First-principles data

With PBEsol, we obtain for monoclinic Cs₂CaCd₂Te₄ in #12 a formation energy per atom of -1.0 eV/atom.
Calculations on triclinic YZr₄O₉ in #1 (at 10 GPa) with PBEsol (remark: without LO-TO splitting) yield a highest optical phonon frequency at Γ of 694 cm-1.
Calculations on hexagonal DyAg₃Ga₂ in #191 with PBEsol yield a ρ_calc of 9.088 g/cm3, a nearest-neighbor distance averaged over all atoms of 2.759 Å, a lattice parameter along the a axis of 5.566 Å, a c-axis lattice parameter of 4.260 Å and an Ag-site bond length averaged over the 8 nearest neighbours of 2.726 Å.
With PBEsol+DMFT, we obtain for AlMoPt6 in P4/mmm a largest persistent d-electron local moment in the paramagnet of 0.424 μB, a max. instantaneous d moment of 1.840 μB and a quasiparticle mass enhancement 1/Z of 1.143.